First-principles data

According to DFT-r2SCAN, Ti2LaLiO6 [I-42m] (at 9 GPa) has a volume per atom of 10.8 A^3/atom. At the DFT-PBEsol level, Ga5InN6 [P3m1] shows a volume per atom of 12.0 A^3/atom. According to DFT-PBEsol, In2GaAlO6 [Cm] has a formation energy per atom of -1.99 eV per atom. According to DFT-PBE, HfCSi [Fdd2] (at 1.5 GPa) has a N(E) within ~0.2 eV of EF of 0.237 states/eV per atom. At the PBE+U level, Cr3Co3O8 [R-3m] shows a total magnetic moment per atom of 0.21 Bohr magnetons per atom. According to DFT-PBEsol, MnTe [P63/mmc] (+0.5% biaxial strain in the (11-20) plane) (remark: doubtful) has a N(E) within ~0.2 eV of EF of 0.350 states/eV per atom. At the MACE-MPA-0 (machine-learned potential) level, LiBiO3 [R3c] shows a volume per atom of 12.1 A^3/atom. According to DFT-r2SCAN, TiNbCu4 [Amm2] (-1% biaxial strain in the (001) plane) has a N(E) within ~0.2 eV of EF of 0.530 states/eV per atom, a strain energy of 1.947 meV/atom and an average in-plane stress (tensile positive) of -2.121 GPa.